Calculated properties

r2SCAN-D4/SMD//B3LYP-D4 run on Ge–H oxidation in Ge(SiH₃)₂(OH)–H (SiGe model cluster) by HO₂⁻(aq), stepwise oxidation mechanism, 3 additional explicit waters, etchant concentration 1 mol/L (remark: this method missed its lab check; ωB97M-V's barriers for Ge and SiGe are far above those from measured etch rates) finished: Gibbs free energy of activation ΔG‡ at 25 °C for the greatest climb from the reactants or any previously reached minimum = 72.1 kJ/mol, log10 of the Eyring rate constant per bond (s⁻¹) at 25 °C and 1 M etchant = 0.2